{"compound": "Pca2_1 HfO₂ (101) slab in vacuum (6 cation layers)", "system": "P ∥ c, F⁻(ads) on the P+ face and substitutional F_O on the P− face, 1 of each per 36 Å² cell", "method": "HSE06 on r2SCAN+rVV10 geometries", "remark": "not checked against measurements; the k-mesh can miss a band edge", "electron affinity (from the bulk band edge, polarization's positive face) [eV]": 2.03, "electron affinity (from the bulk band edge, polarization's negative face) [eV]": 2.41}
{"compound": "a free-standing (100) film of 6 cation layers cut from antipolar orthorhombic (Pbca) Hf0.5Zr0.5O2", "system": "indexed on a 10.0 × 5.2 × 5.1 Å cell, Hf and Zr in alternate planes, in-plane lattice relaxed, with areas as cut, bare", "method": "r2SCAN+rVV10", "remark": "not checked against measurements; the k-mesh can miss a band edge", "electron affinity (from the bulk band edge, mean of both faces) [eV]": 3.46}
{"compound": "Pca2_1 ZrO₂ (001) slab in vacuum (6 cation layers)", "system": "polar axis [001], adsorbed species: OH⁻ (positive face) and H⁺ (negative face), 1 each per 27 Å²", "method": "HSE06 on r2SCAN+rVV10 geometries", "remark": "not checked against measurements; sensitive to the arrangement of H; the k-mesh can miss a band edge", "electron affinity (from the bulk band edge, polarization's positive face) [eV]": 2.01, "electron affinity (from the bulk band edge, polarization's negative face) [eV]": 1.99}